fcc Ag(111)/trigonal SrMg2As2(0001) Schottky contact; r2SCAN+rVV10 with HSE06 band edges (remark: this method failed a lab check: a barrier's change between two metals on one substrate); Ec − EF at the interface: 0.977 eV; EF − Ev at the interface: 0.881 eV
film of δ-NbN(100) on tetragonal MgF2(100); r2SCAN+rVV10; closest atomic contact across the interface: 2.22 Å; interface dipole potential step ΔV: -0.714 eV
Lu3Si5/BAs(001) Schottky junction; r²SCAN; interfacial energy: 0.284 J/m2
bcc Na(110)/hexagonal WS2(0001) Schottky contact; r2SCAN+rVV10 with HSE06 band edges (remark: this method failed a lab check: a barrier's change between two metals on one substrate); Ec − EF at the interface: 0.424 eV; EF − Ev at the interface: 1.08 eV
trigonal Sr2PdSn6 (space group P-3m1); r²SCAN; compression modulus: 50 GPa
Fm-3m Pd(111) on C2/c Ta2O5(100); r2SCAN+rVV10; closest atomic contact across the interface: 2.11 Å; interface dipole potential step ΔV: 0.143 eV
Mo3Al on amorphous ZrO2; r²SCAN (remark: a learned potential made the glass; this method failed a lab check: effective work function on HfO₂); effective workfunction Φ_eff: 3.94 eV
Fddd RuAl2(001) on R-3m TlBiS2(0001); r2SCAN+rVV10 with HSE06 band edges; VBO (RuAl2 − TlBiS2): 0.963 eV; CBO (RuAl2 − TlBiS2): 1.16 eV
ScOBr on PdSe2; r2SCAN+rVV10; interlayer adhesion energy: 10.5 meV Å⁻²; interlayer separation: 3.34 Å; potential step due to the interface dipole: -0.0836 eV
P-43m Cu3TaSe4(100) on F-43m GaAs(100), fit 2; r2SCAN+rVV10 with HSE06 band edges; VBO (Cu3TaSe4 − GaAs): -1.20 eV; CBO (Cu3TaSe4 − GaAs): -0.107 eV
fcc Au(111)/monoclinic Lu2SiO5(11-1) Schottky contact; r2SCAN+rVV10 with HSE06 band edges (remark: this method failed a lab check: a barrier's change between two metals on one substrate); Ec − EF at the interface: 3.40 eV; EF − Ev at the interface: 3.11 eV
film of cubic ScSe(100) on orthorhombic Bi2GeO5(100); r2SCAN+rVV10 (remark: this method failed a lab check: work of separation); work of separation (WoS): 2.33 J/m2
orthorhombic SiS2(010)/cubic BaSnO3(110) heterointerface; r2SCAN+rVV10 with HSE06 band edges; VBO (SiS2 − BaSnO3): 0.348 eV; CBO (SiS2 − BaSnO3): 1.64 eV
tetragonal Ta2Si(101)/monoclinic HfS3(001) Schottky contact; r2SCAN+rVV10 with HSE06 band edges (remark: this method failed a lab check: a barrier's change between two metals on one substrate); Ec − EF at the interface: 0.223 eV; EF − Ev at the interface: 1.71 eV
P63/mmc Ti2AlN(0001) on Im-3m W(111); r2SCAN+rVV10; work of separation (WoS): 4.61 J/m2; closest atomic contact across the interface: 2.48 Å; work function of Ti2AlN minus that of W: 0.623 eV
film of hexagonal WC(11-20) on orthorhombic Mg2SiO4(100), coincidence cell 2; r2SCAN+rVV10 (remark: this method failed a lab check: work of separation); work of separation (WoS): 1.25 J/m2
rhombohedral ordered ZnSe0.25S0.75 (space group R3m); r²SCAN; compression modulus: 75 GPa
Hf3In/ZrO2; r²SCAN (remark: a learned potential made the glass); vacuum WF of the gate electrode with the dielectric removed: 3.59 eV; work of adhesion Wad for rigid separation: 3.34 J/m2
rhombohedral MgTiO3(01-12)/rhombohedral Al6Ge5(10-11) heterointerface; r2SCAN+rVV10 with HSE06 band edges; VBO (MgTiO3 − Al6Ge5): -4.05 eV; CBO (MgTiO3 − Al6Ge5): 0.408 eV
film of trigonal Si3N4(10-10) on cubic Ge(110); r2SCAN+rVV10; work of separation (WoS): 1.82 J/m2; closest atomic contact across the interface: 1.88 Å; interface dipole potential step ΔV: -0.109 eV
tetragonal MgF2(110)/cubic CdSe(110) heterointerface; r2SCAN+rVV10 with HSE06 band edges; VBO (MgF2 − CdSe): -5.17 eV; CBO (MgF2 − CdSe): 3.07 eV
Sn3Ge (space group P-4m2); r²SCAN; modulus of rigidity: 29 GPa; Young's modulus (Y): 72 GPa
Tc3Sc/SiO2; r2SCAN with HSE06 band edges (remark: a learned potential made the glass; doubtful); EF − Ev at the interface: 5.38 eV
film of fcc Cu(111) on GaSe(0001) (P63/mmc), coincidence cell 2; r2SCAN+rVV10 (remark: this method failed a lab check: work of separation); work of separation (WoS): 0.608 J/m2